Computed values

TaNi5 (P-62m), -3% uniaxial strain along [0001]
functional: WC
remark: doubtful: the average over energy may be far from the value at the Fermi level itself, and can even change the other way
DOS near EF (about ±0.2 eV): 0.739 states/eV per atom

Nb₂VRh (P4/mmm), ε_biax = +4.5% in the (001) plane
functional: WC
DOS near EF (about ±0.2 eV): 0.983 states/eV per atom
avg. Fermi velocity vF: 3.010 10⁵ m/s
total energy per atom referenced to zero strain: 54.76 meV per atom
average in-plane stress (tensile positive): 12.01 GPa

MgYZnGa (F-43m), at the lattice parameters of MgYAuGa
functional: r2SCAN meta-GGA
DOS near EF (about ±0.2 eV): 0.231 states/eV per atom
avg. Fermi velocity vF: 6.054 10⁵ m/s
ħω_p (directional average): 4.346 eV
product of resistivity and electron mean free path, averaged over directions: 21.47 10⁻¹⁶ Ω m²

CaPdTe (P-6m2)
functional: AM05+SOC
DOS near EF (about ±0.2 eV): 0.231 states/eV per atom
avg. Fermi velocity vF: 4.209 10⁵ m/s